{"compound": "Bi3Te4", "space_group": "R-3m", "method": "r2SCAN+rVV10", "formation energy from the elements [eV atom⁻¹]": -0.2}
{"compound": "V3CS2", "space_group": "P63/mmc", "method": "DFT (r2SCAN)", "formation energy from the elements [eV atom⁻¹]": -0.9}
{"compound": "WSb2F", "space_group": "P4/nmm", "method": "r2SCAN+rVV10", "formation energy from the elements [eV atom⁻¹]": -0.1}
{"compound": "PtGaAlO5", "space_group": "P-1", "method": "DFT (r2SCAN)", "formation energy from the elements [eV atom⁻¹]": -1.9}